| Crystal | System | Method | Remark | Energy of the same dissociation (from the separated reactants to its lowest product found, which may be bonded otherwise than in the equation) [eV] |
|---|---|---|---|---|
| a-Al2O3 with 7.2 F atoms/nm² | etch step HBr(g) → Br (on 1 Al) + H (on 1 O), with the surface's O-Al and O-Al parted (HBr splitting its H-Br bond, starting over Al and O), simulation box with 1.11 nm² in-plane area | HSE06-D3(BJ)//r²SCAN+rVV10 | not checked against measurements; one patch of a glass that a learned potential made; other bonds change too; the surface is metastable, as it has a lower form | -1.55 |